orthorhombic ZnMgNaRbAs$_{2}$ in Pmm2
functional: PET-OMAD-S (machine-learned potential)
alloy formation enthalpy from the P4mm parent compounds RbNaMg$_{2}$As$_{2}$ and RbNaZn$_{2}$As$_{2}$: -6.464 meV atom⁻¹